First-principles data

Q: What does r²SCAN + one-dimensional multiphonon theory with HSE06 coupling give for Rh on Hf's site in monoclinic HfO2 (P21/c) (net spin 3 μB at charge +2 and 2 μB at charge +1) (remark: the same atoms are lower as another defect; the spin is unsure; one charge would lose its carrier to a band; the host also self-traps holes; such values missed their lab check badly, and real capture can be far faster)?
A: The hole capture cross section by direct multiphonon emission at 300 K for the defect in charge state +1 is 1.1e-22 cm².